Simulation summary

- 4H-SiC in P63mc, interstitial Ta, 4H polytype, charge 0, spin 1/2, about C3v symmetry, nucleus: Si with 4 C at 1.78 to 2.01 Å and 1 Ta at 2.25 Å, 2.25 Å from the atom with the most spin, mean of 3 alike: DD-PBE0 on HSE06 geometries Voronoi spin population of the atom 0.023 electrons
- reactant complex (RC) for AlCl₃ + (CH₃)₃CNH₂ → Al((CH₃)₃CNH)Cl₂ + HCl (protolysis, gas phase), in the singlet electronic state: r2SCAN-D4//ωB97X-D3(BJ) (remark: not checked against measurements) relative enthalpy at 298 K (vs. separated reactants) -173.2 kJ mol⁻¹
- single Cu adatom on bare α-quartz SiO2(0001), closed by siloxane bridges: PBEsol (remark: the same calculation in r2SCAN+rVV10 missed its lab check on metal adatoms) adatom adsorption energy, E_ads = E(slab+atom) − E(slab) − E(atom) -0.104 eV
- clean Cu₂O(111) surface, ordered monolayer of the thiol C12H26S (R-SH → RS* + H*, R = dodecyl, H* on a surface anion), 3-molecule cell, 4.84 molecules/nm²: rev-vdW-DF2 (remark: a non-stoichiometric surface may be more stable; the molecules pull a cation off the surface, and may etch it) count of tail torsion angles in the gauche state 0 per cell, average number of bonds anchoring the adsorbate to the surface 2.33 per molecule, mean molecule–substrate sulfur–copper bond distance 2.26 Å
- clean TiN(100), reaction [C5H4N]* + Ru(chd)(CO)3 → [C5H4N]Ru(chd)(CO)2* + CO (Ru(chd)(CO)3 = tricarbonyl(1,3-cyclohexadiene)ruthenium) at a full inhibitor layer of pyridine (bound by pyridine → C5H4N* + ½ H2; 4.5 per nm²), lateral cell area: 1.78 nm²: rev-vdW-DF2//r2SCAN+rVV10 (remark: not checked against measurements; from a constrained structure, not a true saddle; its electronic state is in doubt) activation energy from the adsorbed state 6.59 eV
- Mo(110) slab with a p(2×1) array of O adatoms in threefold-coordinated hollows (½ monolayer), surface Mo atom (bonded to O and 10 Mo, and to O of the adsorbate; 1.0 Å below the adsorbate-free surface's top heavy atom) beside intact adsorbed benzaldehyde, at a coverage of 0.89/nm²: PBEsol ΔSCF on r2SCAN+rVV10 geometries (remark: its lab check passed, but had no case like this) BE(Mo 3d5/2) relative to the Fermi edge with single-line experimental calibration 228.22 eV, Mo 3d5/2 chemical shift referenced to the substrate's own Mo 3d5/2 line 0.33 eV
- HCl(a) → Cl(a) + H(a) step on a tetragonal MoSi₂(112) slab with Si termination and a pre-existing N adlayer of 9.7 atoms per nm², simulation cell of 1.24 nm² in the surface plane: rev-vdW-DF2 (remark: this method missed its lab check on clean surfaces' barriers; the layer has a lower arrangement that the search missed; the barrier may be too high, as the path starts above the reactants' lowest state; the surface itself rearranges; may include a further rebuilding of the surface) apparent activation barrier, referenced to the gas-phase reactant 0.16 eV, change in transition-state energy from the clean surface, with both energies relative to the gas 0.22 eV
- amorphous Ga-Zn oxide (Ga:Zn = 2:1), Zn atom (bonded to 5 O; 3.75 Å from the defect) at an O vacancy (charge 0; the missing O was bonded to 3 Ga; nearest metals Ga at 1.6 Å, Ga at 1.7 Å, Ga at 2.4 Å, Ga at 2.8 Å and Zn at 3.1 Å): LAK on r2SCAN geometries (remark: such values missed their lab check; a learned potential made the glass; includes a lasting rearrangement of the glass) QCC C_Q for Zn-67 29.4 MHz